DFT results

Formula	Symmetry	System	Method	V/N [Å^3/atom]
tetragonal GaIn2BaNaP4	P-42m	uniaxial strain ε = -3% along [001]	PET-MAD-S 1.6 (machine-learned potential)	27.4